{"compound": "gas-phase reaction Te(SiMe3)2 → Te(SiMe3) + SiMe3", "method": "PBE0-D3(BJ)", "length of the Te-Si bond to the dissociating ligand before dissociation [Å]": 2.511, "summed Wiberg-Mayer bond order to the departing ligand": 0.95, "compliance-based force constant of the bond that breaks [N/m]": 154, "q_Bader(LG), reactant (LG = leaving group) [e]": 0.50, "vertical electronic dissociation energy (unrelaxed fragments) [kJ/mol]": 313}